Simulation summary

PBEsol run on Zn3HgSeTe3 (space group R3m) finished: mass density = 6.329 g/cm3, average nearest-neighbour interatomic distance = 2.607 Å, lattice parameter a = 4.293 Å, c-axis lattice parameter = 42.33 Å, average Zn-site bond length (4 nearest neighbors) = 2.611 Å